{"formula": "BaCaVF6", "sg": "P-31c", "xc": "r²SCAN+U", "remark": "has imaginary modes", "most imaginary phonon frequency [cm-1]": -21, "highest phonon frequency [cm-1]": 482}
{"formula": "Sr3TiO5", "sg": "I4/mcm", "xc": "r2SCAN meta-GGA", "remark": "has imaginary modes", "most imaginary phonon frequency [cm-1]": -131, "highest phonon frequency [cm-1]": 848, "highest longitudinal phonon frequency at gamma [cm-1]": 847}
{"formula": "CsMgPO4", "sg": "#62", "xc": "r2SCAN meta-GGA", "remark": "has imaginary modes", "most imaginary phonon frequency [cm-1]": -45, "highest phonon frequency [cm-1]": 1183, "highest longitudinal phonon frequency at gamma [cm-1]": 1183}
{"formula": "MgCoMn3O8", "sg": "#12", "xc": "r²SCAN+U", "remark": "has imaginary modes", "most imaginary phonon frequency [cm-1]": -155, "highest phonon frequency [cm-1]": 675, "highest longitudinal phonon frequency at gamma [cm-1]": 656}
{"formula": "Bi2TeS5", "sg": "#63", "xc": "r²SCAN+rVV10", "remark": "has imaginary modes", "most imaginary phonon frequency [cm-1]": -185, "highest phonon frequency [cm-1]": 378, "highest longitudinal phonon frequency at gamma [cm-1]": 378}
{"formula": "NH4BPO4F", "sg": "P213", "xc": "r2SCAN meta-GGA", "remark": "has imaginary modes", "most imaginary phonon frequency [cm-1]": -36, "highest phonon frequency [cm-1]": 3508, "highest longitudinal phonon frequency at gamma [cm-1]": 3508}
{"formula": "HgZnO2", "sg": "#122", "xc": "r2SCAN meta-GGA", "remark": "has imaginary modes", "most imaginary phonon frequency [cm-1]": -20}
{"formula": "Ag2S3", "sg": "#43", "xc": "r²SCAN+rVV10", "remark": "has imaginary modes", "most imaginary phonon frequency [cm-1]": -15, "highest phonon frequency [cm-1]": 448}